Computed values

monoclinic In₆PAs₄Sb in Pm, +1% equibiaxial strain in (001) | PBE | atomic volume 30.6 Å3/atom